Crystal	Symmetry	System	Functional	Remark	Principal ⁴⁷Ti hyperfine value (smallest in size) [MHz]	Principal ⁴⁷Ti hyperfine value (middle in size) [MHz]	Principal ⁴⁷Ti hyperfine value (largest in size) [MHz]	Core-polarization part of the isotropic ⁴⁷Ti hyperfine coupling [MHz]
HZO	Pc	(Ti_Hf + Y_Zr) complex, polar orthorhombic phase, Hf and Zr in alternate (001) planes, charge 0, spin 1/2, about C1 symmetry, nucleus: Ti with 7 O at 1.93 to 2.29 Å, part of the defect, 2.03 Å from the atom with the most spin	DFT-HSE06	transition-metal guests' couplings missed their lab check; a lower, rearranged state exists; much of the isotropic part may be the PAW potential's error; the orbital term is left out, and may be large	3.33	4.13	4.45	-2.52
rutile titania	P42/mnm	Ta_Ti defect, charge 0, spin 1/2, about C2v symmetry, nucleus: Ti with 6 O at 1.86 to 2.03 Å, 2.86 Å from the atom with the most spin, the lower in isotropic coupling's size of 2 such	DFT-HSE06	hardly checked against measurements for such a metal; the defect's images may have set the spin's place; much of the isotropic part may be the PAW potential's error; the orbital term is left out, and may be large	-0.67	1.64	3.16	4.37